Computed values

[DD-PBE0 on HSE06 geometries] monoclinic HfO2 (No. 14), complex formed by Ti at the Hf position and N in an interstitial position, charge 0, spin 1/2, about C1 symmetry, nucleus: Ti with 7 O at 1.94 to 2.54 Å and 1 N at 2.04 Å, part of the defect, 2.04 Å from the atom with the most spin (remark: this charge is never the stable one): spin density integrated over the atom's Voronoi cell = -0.042 electrons
[PBEsol on HSE06 geometries] 4H-SiC (P63mc), P on Si's site next to Ti on Si's site, 4H polytype, charge 0, spin 1/2, on the quasi-cubic site of Si and the quasi-cubic site of Si, about C1 symmetry, nucleus: Si with 4 C at 1.84 to 1.91 Å, 3.02 Å from the atom with the most spin: spin density integrated over the atom's Voronoi cell = 0.008 electrons